{"formula": "monoclinic HfO2", "sg": "P21/c", "case": "N on O's site, on the O site with 3 Hf neighbours at a mean 2.08 Å, net spin 1 μB at charge 0 and 0 μB at charge -1, in a metastable form at charge -1", "xc": "DD-r2SCAN", "remark": "one charge is never the lowest (negative U)", "mass-weighted displacement ΔQ between charge states 0 and -1 [amu^½ Å]": 2.86, "largest single-atom relaxation between charge states 0 and -1 [angstrom]": 0.13}
{"formula": "β-Si3N4", "case": "hydrogen interstitial paired with phosphorus substituting for silicon, μ_tot(q = +1) = 1 μB, μ_tot(q = 0) = 0 μB", "xc": "hybrid DFT (HSE06)", "remark": "it has rearranged away from the named sites; one charge is never the lowest (negative U)", "mass-weighted displacement ΔQ between charge states +1 and 0 [amu^½ Å]": 1.87, "largest single-atom relaxation between charge states +1 and 0 [angstrom]": 0.51}
{"formula": "Si", "case": "chlorine interstitial paired with a monovacancy, μ_tot(q = +1) = 0 μB, μ_tot(q = 0) = 1 μB", "xc": "HISS", "remark": "may be a broken-symmetry spin state", "mass-weighted displacement ΔQ between charge states +1 and 0 [amu^½ Å]": 3.48, "largest single-atom relaxation between charge states +1 and 0 [angstrom]": 0.49}
{"formula": "4H-SiC", "case": "tantalum interstitial, μ_tot(q = 0) = 1 μB, μ_tot(q = -1) = 0 μB", "xc": "HISS", "mass-weighted displacement ΔQ between charge states 0 and -1 [amu^½ Å]": 1.15, "largest single-atom relaxation between charge states 0 and -1 [angstrom]": 0.10}
{"formula": "α-quartz SiO2", "case": "silver interstitial, μ_tot(q = +1) = 0 μB, μ_tot(q = 0) = 1 μB", "xc": "hybrid DFT (HSE06)", "remark": "one charge is never the lowest (negative U)", "mass-weighted displacement ΔQ between charge states +1 and 0 [amu^½ Å]": 11.71, "largest single-atom relaxation between charge states +1 and 0 [angstrom]": 0.95}
{"formula": "GaN", "case": "gallium monovacancy paired with manganese substituting for gallium, μ_tot(q = -2) = 3 μB, μ_tot(q = -3) = 4 μB", "xc": "DD-r2SCAN", "mass-weighted displacement ΔQ between charge states -2 and -3 [amu^½ Å]": 1.51, "largest single-atom relaxation between charge states -2 and -3 [angstrom]": 0.18}